Simulation summary

Formula  Space group  System  Theory  Remark  Result  lab value
β-Si3N4  P63/m  Sb(N), on the N site with 3 Si neighbours at a mean 1.74 Å, net spin 1 μB at charge -3 and 0 μB at charge -4  DD-r2SCAN  it has rearranged away from the named sites; one charge is never the lowest (negative U); an unsure charge correction  transition level above valence band (-3/-4) 5.75 eV; transition level below conduction band (-3/-4) 1.20 eV  -
α-Al2O3  R-3c  Se(O), net spin 1 μB at charge +1 and 0 μB at charge 0  HISS  one charge is never the lowest (negative U); this method missed its lab check  transition level above valence band (+1/0) 2.88 eV; transition level below conduction band (+1/0) 6.56 eV  -
4H-SiC  -  S(Si), in its lowest form at each charge  r²SCAN  the same atoms are lower as another defect; not checked against measurements  transition level above valence band (+1/0) 1.75 eV; pressure coefficient of the transition level's height above the valence band (+1/0) 13 meV/GPa; pressure coefficient of the transition level's depth below the conduction band (+1/0) -10 meV/GPa  SiC (4H, P63mc): defect level below the conduction band 275 meV, or 0.275 eV (for S, donor, shallower level, assigned to hexagonal site, Hall effect)
O_i defect in amorphous In-Ga-Zn oxide, cation ratio In:Ga:Zn = 10:1:1  -  at a site where it rests at charge 0 as a peroxide ion, with O bonded to In at 2.24 Å, Ga at 2.26 Å, In at 2.27 Å, and O bonded to In at 2.14 Å, In at 2.29 Å  HSE  a learned potential made the glass; not checked against measurements, and a related check on crystals missed; one site in one model  transition level above valence band (0/-2) 1.55 eV  -
polar orthorhombic HfO2  Pca21  Ta(Hf), in its lowest form at each charge  DD-r2SCAN  not checked against measurements  transition level above valence band (0/-1) 5.55 eV; pressure coefficient of the transition level's height above the valence band (0/-1) 23 meV/GPa; pressure coefficient of the transition level's depth below the conduction band (0/-1) -11 meV/GPa  -
oxygen interstitial (O_i) in low-density amorphous InGaZnO4, density 5.24 g/cc  -  mean over sites  r²SCAN  a learned potential made the glass; not checked against measurements, and a related check on crystals missed  transition level above valence band (0/-2) 0.49 eV  -
Ru on W's site beside a vacancy of Se in free-standing monolayer 2H-WSe2  -  -  r2SCAN+rVV10  such values missed their lab check  transition level above valence band (+1/0) 0.07 eV; transition level below conduction band (+1/0) 1.63 eV; transition level relative to the vacuum level (+1/0) -5.27 eV; transition level above valence band (0/-1) 1.52 eV; transition level below conduction band (0/-1) 0.18 eV; transition level relative to the vacuum level (0/-1) -3.82 eV  -
monoclinic ZrO2  P21/c  Rh on Zr's site  HSE  less sure for a partly filled d or f shell; the host's gap may be too narrow  transition level above valence band (+1/0) 1.06 eV; transition level below conduction band (+1/0) 4.20 eV; transition level above valence band (0/-1) 1.81 eV; transition level below conduction band (0/-1) 3.46 eV  -
isolated hydrogen adatom on an unsupported 2H-MoS2 monolayer  -  -  r2SCAN+rVV10 with spin–orbit coupling  such values missed their lab check  transition level above valence band (+1/0) 0.99 eV; transition level below conduction band (+1/0) 0.74 eV; transition level relative to the vacuum level (+1/0) -5.13 eV; transition level above valence band (0/-1) 1.79 eV; transition level below conduction band (0/-1) -0.07 eV; transition level relative to the vacuum level (0/-1) -4.33 eV  -
Si-I  -  vanadium interstitial defect  DD-RSH-CAM  a lower state may be missing; less sure for a partly filled d or f shell; this method missed its lab check  transition level above valence band (+2/+1) 0.55 eV; transition level below conduction band (+2/+1) 0.54 eV  -
Ir_Mo in free-standing monolayer 2H-MoSe2  -  -  rev-vdW-DF2  such values missed their lab check  transition level above valence band (0/-1) 1.35 eV; transition level below conduction band (0/-1) 0.15 eV; transition level relative to the vacuum level (0/-1) -4.19 eV; transition level above valence band (-1/-2) 2.13 eV; transition level below conduction band (-1/-2) -0.63 eV; transition level relative to the vacuum level (-1/-2) -3.41 eV  -
an extra Pb atom in porous organosilicate glass (SiCOH) with two methyl groups to three Si  -  mean over cells' lowest sites  r2SCAN+rVV10 on r2SCAN geometries  not checked against measurements; the glass is a bond-switching model  transition level above valence band (+2/+1) 1.72 eV; transition level above valence band (+1/0) 3.45 eV  -
hafnon (HfSiO4)  -  Si(Hf), in its lowest form at each charge  HSE  not checked against measurements  transition level above valence band (-1/-2) 5.37 eV; pressure coefficient of the transition level's height above the valence band (-1/-2) 49 meV/GPa; pressure coefficient of the transition level's depth below the conduction band (-1/-2) -25 meV/GPa  -
zinc blende AlP  F-43m  Na(i)  DD-RSH-CAM + a hydrogenic model with r2SCAN's band mass  a lower state may be missing; this method missed its lab check  transition level above valence band (+1/0) 2.44 eV; transition level below conduction band (+1/0) 0.05 eV  -
N on O's site in amorphous In-Zn oxide (In:Zn = 1:3)  -  at an O site originally bonded to In at 2.08 Å, In at 2.11 Å, Zn at 2.15 Å, In at 2.35 Å  HSE  a learned potential made the glass; not checked against measurements, and a related check on crystals missed; one site in one model  transition level above valence band (+1/-1) 2.21 eV  -
tetragonal TiBaO3  P4mm  P(i)  HSE  the perfect host is probably unstable at 0 K; a lower state may be missing; a charge may not be stable; the host's gap is unsure; this method missed its lab check  transition level above valence band (+3/-1) 3.33 eV; transition level below conduction band (+3/-1) 0.04 eV  -